DFT results

* scheelite LiLuF₄, (213) surface plane: DFT-r2SCAN surface energy 0.70 J/m²
* Pt2Cu (space group Pnma), (102) surface: DFT-r2SCAN work function 5.27 eV
* La₄N₃F (space group Cmmm): DFT-r2SCAN density 7.00 g/cm³, energy above competing phases 23 meV/atom, cohesive energy 5.81 eV/atom, states at Fermi level 0.34 per eV per atom
* CaCu₂V₂O₈ (space group P2₁/c): Boltzmann equation in r²SCAN+U share of the lattice thermal conductivity that is tunnelling between modes at 300 K by the Boltzmann equation in r2SCAN+U 30.75 %, mean width of the phonons, as a share of their frequency, at 300 K by the Boltzmann equation in r2SCAN+U 2.64 %
* BaSr₃Bi₂O (space group I4mm): AMSET without the carriers' screening of phonons (r²SCAN's bands fitted to HSE06's, with spin-orbit coupling) mobility of holes at 600 K by AMSET 44 cm²/(V s), peak power factor with holes at 600 K by AMSET 5.0 μW/(cm K²), Seebeck coefficient with 10¹⁹ holes per cm³ at 600 K by AMSET 259 μV/K, peak figure of merit with holes at 600 K for an assumed lattice 0.27, mobility of holes at 600 K by AMSET along the second-best axis 66 cm²/(V s), rate at which polar phonons scatter holes in the pure crystal at 600 K 158.8 per ps
* Sc3SnB (space group Pm-3m): DFT-PBEsol formation energy -0.64 eV per atom
* MgGa₂SiN₄ (space group I-42m): DFT-HSE06 magnetic moment 0.00 μB per atom
* Al(SO₄)F (space group P-1): DFT-HSE06 theoretical least direct gap 8.67 eV